La$_2$Te(112) surface [I4/mmm, tetragonal] by r2SCAN+rVV10 -> work function 2.9 eV
BiBr$_4$Li [C2/m, monoclinic] by HSE06 -> computed band gap 3.0 eV